compound & symmetry & theory & B$_0$ [GPa] & observed \\
\hline
Gd2Ni2Zn & P4/mbm & r2SCAN meta-GGA & 80 & - \\
rhombohedral GST124 & - & r2SCAN+U+rVV10 & 34 & - \\
La8Zn7GeC8 & Cm & r2SCAN meta-GGA & 69 & - \\
Cs2MgBr4 & I4/mmm & r2SCAN+rVV10 & 20 & - \\
Ag3 Au1 Cd1 & #8 & r2SCAN meta-GGA & 106 & - \\
Be1 Ga2 S4 & #121 & r2SCAN meta-GGA & 62 & - \\
Bi1 Hg1 Sb1 & #156 & r2SCAN+rVV10 & 29 & - \\
podlesnoite (BaCa$_2$(CO$_3$)$_2$F$_2$) & - & r2SCAN+rVV10 & 70 & - \\
C1 N5 Zr6 & #12 & r2SCAN meta-GGA & 255 & - \\
Mn1 Na1 O4 V1 & #62 & r2SCAN+rVV10 & 90 & - \\
Al7 Co2 Fe2 & #166 & r2SCAN meta-GGA & 109 & - \\
chromium germanium carbide MAX phase & #194 & r2SCAN meta-GGA & 95 & bulk modulus 169 GPa (anvil cell compression) \\